Computed values

When RbAg2Hg2F7 in Immm is calculated with r2SCAN, the nearest neighbours (Hg–F) is 2.24 Å, the nearest neighbours (Ag–F) is 2.36 Å and the nearest neighbours (Rb–F) is 2.99 Å.

When Al2Pt3Y in P63/mmc, #194 is calculated with r2SCAN, the nearest neighbours (Pt–Al) is 2.54 Å and the nearest neighbours (Y–Pt) is 2.96 Å.

We ran r2SCAN on RbNaCN2 in P2/c and found that its nearest neighbours (C–N) is 1.24 Å, its nearest neighbours (Na–N) is 2.44 Å and its nearest neighbours (Rb–N) is 2.95 Å.

When Al2Zr3 in P4/mbm, #127 is calculated with r2SCAN, the nearest neighbours (Al–Al) is 2.61 Å and the nearest neighbours (Zr–Al) is 2.81 Å.

We ran r²SCAN+U on CoKRb2F6 in C2/m, #12 and found that its nearest neighbours (Co–F) is 1.91 Å, its nearest neighbours (K–F) is 2.52 Å and its nearest neighbours (Rb–F) is 2.88 Å.

When ThMnTe3 in Cmcm, #63 is calculated with r²SCAN+rVV10, the nearest neighbours (Mn–Te) is 2.74 Å and the nearest neighbours (Th–Te) is 3.17 Å.

We ran r2SCAN on BiIn6Mg in C2/m, #12 and found that its nearest neighbours (In–In) is 2.95 Å, its nearest neighbours (Mg–In) is 2.96 Å and its nearest neighbours (In–Bi) is 3.03 Å.

We ran r²SCAN+rVV10 on CsNi2Se3 in P-3m1 and found that its nearest neighbours (Ni–Se) is 2.32 Å and its nearest neighbours (Cs–Ni) is 3.49 Å.

We ran r2SCAN on AgCuPd in C2/m, #12 and found that its nearest neighbours (Cu–Cu) is 2.56 Å, its nearest neighbours (Pd–Cu) is 2.60 Å and its nearest neighbours (Cu–Ag) is 2.69 Å.

When AuPtPd2 in P4/mmm, #123 is calculated with r2SCAN, the nearest neighbours (Pd–Pt) is 2.77 Å and the nearest neighbours (Au–Au) is 2.81 Å.

When ZrSc2Ba3O9 in P-3m1, #164 is calculated with r2SCAN, the nearest neighbours (Sc–O) is 2.09 Å, the nearest neighbours (Zr–O) is 2.09 Å and the nearest neighbours (Ba–O) is 2.95 Å.

We ran r2SCAN on ScYO2S in P21/m, #11 and found that its nearest neighbours (Sc–O) is 2.03 Å, its nearest neighbours (Y–O) is 2.24 Å and its nearest neighbours (Sc–S) is 2.57 Å.

We ran r2SCAN on LaRh2GeSb in P4/nmm and found that its nearest neighbours (Rh–Ge) is 2.49 Å, its nearest neighbours (Rh–Sb) is 2.60 Å and its nearest neighbours (La–Ge) is 3.26 Å.

When NbB in Pnma, #62 is calculated with r2SCAN, the nearest neighbours (B–B) is 1.89 Å and the nearest neighbours (Nb–B) is 2.40 Å.

We ran r2SCAN on KCu2VSe4 in Ama2 and found that its nearest neighbours (V–Se) is 2.29 Å, its nearest neighbours (Cu–Se) is 2.39 Å and its nearest neighbours (K–Se) is 3.42 Å.

We ran r2SCAN on MoO3 in P-1, #2 and found that its nearest neighbours (Mo–O) is 1.72 Å.

When Zn2Au5Ca4 in P2/m, #10 is calculated with r2SCAN, the nearest neighbours (Zn–Zn) is 2.42 Å, the nearest neighbours (Au–Zn) is 2.53 Å, the nearest neighbours (Au–Au) is 2.83 Å and the nearest neighbours (Ca–Au) is 3.01 Å.

When SnGa2Pd8 in C2/m, #12 is calculated with r2SCAN, the nearest neighbours (Pd–Ga) is 2.48 Å and the nearest neighbours (Pd–Sn) is 2.64 Å.

We ran r2SCAN on InCuPd2 in Pmmn, #59 and found that its nearest neighbours (Pd–Cu) is 2.70 Å and its nearest neighbours (Pd–In) is 2.71 Å.

When Pt2Nb5Ta4 in C2/m, #12 is calculated with r2SCAN, the nearest neighbours (Nb–Nb) is 2.78 Å, the nearest neighbours (Nb–Pt) is 2.78 Å, the nearest neighbours (Ta–Nb) is 2.79 Å and the nearest neighbours (Ta–Pt) is 2.86 Å.

When PtBr2 in R-3m is calculated with r²SCAN+rVV10, the nearest neighbours (Pt–Br) is 2.45 Å.

When Fe2MgCsCl8 in P-1, #2 is calculated with r²SCAN+U+rVV10, the nearest neighbours (Fe–Cl) is 2.17 Å, the nearest neighbours (Mg–Cl) is 2.42 Å and the nearest neighbours (Cs–Cl) is 3.40 Å.

When YPbF5 in C2/c, #15 is calculated with r2SCAN, the nearest neighbours (Y–F) is 2.24 Å and the nearest neighbours (Pb–F) is 2.55 Å.

When ZnPt6Ba2Si in R-3m, #166 is calculated with r2SCAN, the nearest neighbours (Pt–Si) is 2.39 Å, the nearest neighbours (Pt–Zn) is 2.58 Å and the nearest neighbours (Ba–Pt) is 3.31 Å.